{"compound": "Pd2AsTe (010) surface", "space_group": "P2_1/c", "system": "film 16.1 angstroms in thickness", "method": "MS-PBEl", "remark": "doubtful: it includes the strain energy of another functional's geometry", "surface energy [J/m2]": 0.7}
{"compound": "Rb2PoCl6", "space_group": "I4/m", "system": "(101) surface, 6.0 Å film", "method": "r2SCAN", "surface energy [J/m2]": 0.1}
{"compound": "Sr3Pd2As3", "space_group": "Cmcm", "system": "(010) surface, 11.2 Å film", "method": "PET-MAD-S 1.6 (machine-learned potential)", "surface energy [J/m2]": 0.6}
{"compound": "Mg2Cd3S4Te (11-20) surface", "space_group": "R3m", "system": "film 4.2 angstroms in thickness", "method": "PET-OMat-S (machine-learned potential)", "surface energy [J/m2]": 0.3}